SOGGA gives SrAgGe3 (I4mm, no. 107) a formation energy of -0.35 eV/atom.